Simulation summary

ordered Sr0.5Ca0.5SnO3 [P4/mmm] / PBE0@PBE / calculated smallest direct gap: 5.030 eV
TiPbO2S [P4mm], at a pressure of 5 GPa / DFT-HSE06 / calculated smallest direct gap: 2.120 eV
GeSi5 [Amm2] / DFT-PBEsol / calculated smallest direct gap: 0.504 eV
SrCaNF [R3m], (0001) in-plane biaxial strain of -0.5% / HSE06@PBE / calculated smallest direct gap: 2.986 eV